First-principles data

adsorbate-free Ir(111), C atom (in C2H6N; bonded to 3 H and N; one of 2 alike) of reacted ZrCp(NMe2)3 (split into C9H17N2Zr (on Ir) and C2H6N (on Ir)), adsorbed at an areal density of 0.98/nm² by PBEsol ΔSCF on r2SCAN+rVV10 geometries (remark: its lab check passed, but had no case like this; other products may be lower) → C 1s core-electron binding energy (CEBE) from EF on a scale anchored to one measured line 285.04 eV
bare RuAl(110), C atom (bonded to 3 H and Pt, and to Ru of the surface) of intact adsorbed Pt(MeCp)Me3, coverage 1.00 per nm² by PBEsol ΔSCF on r2SCAN+rVV10 geometries (remark: its lab check passed, but had no case like this; partly dissociated, with a bond stretched by over 18%; at best metastable, as a reacted form is lower) → C 1s core-electron binding energy (CEBE) from EF on a scale anchored to one measured line 283.93 eV
gaseous tris(diethylamido)gallium (Ga(NEt2)3), C atom (bonded to 3 H and C; one of 6 alike), gas phase, single molecule by PBEsol ΔSCF on r2SCAN+rVV10 geometries (remark: its lab check passed, but lacked some of these elements) → C 1s core-electron binding energy (CEBE) relative to vacuum after calibration to a single measured line 290.08 eV, C 1s BE shift from C with 4 bonded H neighbors in CH4 vapor -0.76 eV
bare TiN(100), C atom (in C5H2F5O2; bonded to 2 C and O; one of 2 alike) of reacted hexafluoroacetylacetone (enol) (split into C5H2F5O2 (on Ti) and F (on Ti)), coverage 0.86 per nm² by RPBE ΔSCF on r2SCAN+rVV10 geometries (remark: its lab check passed, but had no case like this; other products may be lower) → C 1s core-electron binding energy (CEBE) from EF on a scale anchored to one measured line 286.87 eV
gaseous 1,1-dimethylhydrazine (Me2NNH2), C atom (bonded to 3 H and N; one of 2 alike), isolated molecule by HSE06 ΔSCF on r2SCAN+rVV10 geometries → C 1s core-electron binding energy (CEBE) relative to vacuum after calibration to a single measured line 291.28 eV, C 1s BE shift from C with 4 bonded H neighbors in CH4 vapor 0.44 eV
bare Pt(111), C atom (in CO; bonded to O, and to 3 Pt of the surface) of the adsorbed product of the step Ru(dmbd)(CO)3 → Ru(dmbd)(CO)2* + CO* (dmbd = 2,3-dimethylbutadiene), coverage 0.94 per nm² by RPBE ΔSCF on r2SCAN+rVV10 geometries (remark: its lab check passed, but had no case like this; the program warned about the relaxation's electronic state; the product may have lower forms) → C 1s core-electron binding energy (CEBE) from EF on a scale anchored to one measured line 285.72 eV
hydroxylated (-111) surface of monoclinic HfO2 with 2.3 terminal and 2.3 bridging OH groups per nm², C atom (bonded to 2 H, N and C) of intact adsorbed (3-aminopropyl)triethoxysilane, adsorbed at an areal density of 0.76/nm² by r2SCAN ΔSCF on r2SCAN+rVV10 geometries (remark: its lab check passed, but had no case like this; partly dissociated, with a bond stretched by over 18%; a bond of the surface opens) → carbon 1s ionisation energy referred to the adsorbate-free surface's vacuum level after calibration against a single measured line 291.04 eV
bare Si0.5Ge0.5(100), with buckled dimers (p(2×2)), C atom (bonded to H, N and C; one of 2 alike) of intact adsorbed pyridine, coverage 0.82 per nm² by PBEsol ΔSCF on r2SCAN+rVV10 geometries (remark: one random arrangement of the alloy; less sure, as electrons probably drifted into a level that the hole pulls down) → carbon 1s ionisation energy referred to the adsorbate-free surface's vacuum level after calibration against a single measured line 290.77 eV
H_fcc/Ru(0001) at θ_H = 1, C atom (bonded to H and 2 C, and to 2 Ru of the surface) of intact adsorbed 3-hexyne, adsorbed at an areal density of 0.99/nm² by r2SCAN ΔSCF on r2SCAN+rVV10 geometries (remark: its lab check passed, but had no case like this; at best metastable, as a reacted form is lower; a bond of the surface opens) → C 1s core-electron binding energy (CEBE) from EF on a scale anchored to one measured line 284.14 eV
bare AlN(10-10), C atom (in C2H6N; bonded to 3 H and N; one of 2 alike) of the adsorbed product of the step SiMe3(NMe2) → SiMe3* + NMe2*, coverage 1.08 per nm² by r2SCAN ΔSCF on r2SCAN+rVV10 geometries (remark: its lab check passed, but had no case like this; the product may have lower forms) → carbon 1s ionisation energy referred to the adsorbate-free surface's vacuum level after calibration against a single measured line 289.98 eV
low-cristobalite SiO2 (101) facet terminated by single silanols at 4.9/nm², C atom (in C4H9AlO; bonded to 3 H and Al) of the adsorbed product of the step O-AlMe(OiPr)* + H → O-AlMe(OCMe2)* + H2 (earlier: AlMe2(OiPr) monomer binds at O-H and loses Me as CH4), adsorbed at an areal density of 0.61/nm² by r2SCAN ΔSCF on r2SCAN+rVV10 geometries (remark: its lab check passed, but had no case like this; the product may have lower forms) → carbon 1s ionisation energy referred to the adsorbate-free surface's vacuum level after calibration against a single measured line 289.00 eV
a-Al2O3 (7.2 F/nm²), C atom (bonded to 3 H and C; one of 2 alike) of intact adsorbed acetylacetone (enol), adsorbed at an areal density of 0.90/nm² by HSE06 ΔSCF on r2SCAN+rVV10 geometries (remark: its lab check passed, but had no case like this; one small patch, and a learned potential made the glass; the surface is metastable, as it has a lower form) → carbon 1s ionisation energy referred to the adsorbate-free surface's vacuum level after calibration against a single measured line 291.66 eV